DFT results

Calculations on a (001) slab of Ag₂Al [C2/c] (9.2 Å film) with MGGAC yield a calculated VBM–CBM gap of 0.00 eV.